## wurtzite GaN [P63mc], Ca on Ga's site next to Si on Ga's site, charge 0, C1 symmetry, local vibrational mode: the 3rd highest of 9, mainly a stretch of N-Si
DFT (r2SCAN) results
remark: may lie within the host's longitudinal optical band
mode kinetic energy fraction on N at 1.79 Å from the defect's Si: 0.48
fractional contribution of the defect's silicon atom to the kinetic energy of the mode: 0.14
kinetic energy fraction of the mode localized on a N atom near the defect: 0.07
mode kinetic energy fraction on N at 1.80 Å from the defect's Si: 0.03

## 4H-silicon carbide [P6₃mc], complex formed by the nitrogen interstitial and a sulfur-on-carbon substitution, 4H polytype, charge +1, C1 symmetry, local vibrational mode: the 2nd highest of 2 found about its light atoms
DFT (r2SCAN) results
remark: may lie within the host's longitudinal optical band
fractional contribution of the defect's nitrogen atom to the kinetic energy of the mode: 0.26
mode KE fraction on one C (1.43 Å from defect N): 0.25
mode KE fraction on one Si (1.64 Å from defect N): 0.12
kinetic energy fraction of the mode localized on a C atom near the defect: 0.11
polar angle θ of the displacement relative to c (defect N): 40 deg